Computed values

rhombohedral Al₄Ir₂Mn (R3̄m, #166) by GGA-PBEsol → lowest Γ-point phonon frequency excluding acoustic modes (imaginary reported as negative) 84.02 cm^-1
hexagonal Ga₂CuMg₆ (P6̄2m, #189) by SevenNet-l3i5 (machine-learned potential) → lowest Γ-point phonon frequency excluding acoustic modes (imaginary reported as negative) 61.19 cm^-1
trigonal Bi₂Ag₄LiCs (P3m1, #156) by MACE-MPA-0 (machine-learned potential) → lowest Γ-point phonon frequency excluding acoustic modes (imaginary reported as negative) 10.55 cm^-1
triclinic C₄H₄O₂ (P1̄, #2) by HSE06+D3 → lowest Γ-point phonon frequency excluding acoustic modes (imaginary reported as negative) 65.06 cm^-1
hexagonal NiVSi (P6̄2m, #189) by GGA-PBEsol (remark: not the ground state) → lowest Γ-point phonon frequency excluding acoustic modes (imaginary reported as negative) 173.9 cm^-1
rhombohedral RhNaS₂ (R3̄m, #166) by PET-OMat-S (machine-learned potential) → lowest Γ-point phonon frequency excluding acoustic modes (imaginary reported as negative) 119.7 cm^-1
rhombohedral In₆C₃N₂ (R3̄m, #166) by MACE-MPA-0 (machine-learned potential) → lowest Γ-point phonon frequency excluding acoustic modes (imaginary reported as negative) 39.64 cm^-1
rhombohedral FeMo₃Hf₂ (R3̄m, #166) by SevenNet-l3i5 (machine-learned potential) → lowest Γ-point phonon frequency excluding acoustic modes (imaginary reported as negative) 86.45 cm^-1
tetragonal RhRuTi₆ (I4/mmm, #139) by PET-OMat-S (machine-learned potential) → lowest Γ-point phonon frequency excluding acoustic modes (imaginary reported as negative) 136.8 cm^-1
tetragonal Au₅Ta (P4/mmm, #123) by EAM (force field) (remark: doubtful: it relaxed to a cell whose proportions differ from the given one's by over 8%) → lowest Γ-point phonon frequency excluding acoustic modes (imaginary reported as negative) 31.98 cm^-1
rhombohedral AuSr₂O₂I (R3̄m, #166) by SevenNet-l3i5 (machine-learned potential) → lowest Γ-point phonon frequency excluding acoustic modes (imaginary reported as negative) 43.96 cm^-1
VNi2Si2 (I4/mmm) by GGA-PBEsol → lowest Γ-point phonon frequency excluding acoustic modes (imaginary reported as negative) 158.5 cm^-1